An O atom (bonded to 1 In, 1 Ga and 1 Zn; 3.05 Å from the defect) at interstitial H (charge -1; as H on metal; nearest metals Zn at 1.6 Å, Zn at 1.7 Å, Ga at 2.5 Å, Ga at 2.8 Å and In at 3.5 Å) in amorphous InGaZnO4 (a-InGaZnO4) was studied in r2SCAN (remark: not checked against measurements; a learned potential made the glass; usually not the lowest form at this charge; includes a lasting rearrangement of the glass; without the cell's charged background, about 0.2 eV higher per unit of positive charge; with the core hole its sign may differ), where its O 1s binding energy shift without final-state effects, relative to the O average in the defect-free film equals -0.63 eV and its defect-induced initial-state shift in the O 1s binding energy of the same atom equals -0.35 eV.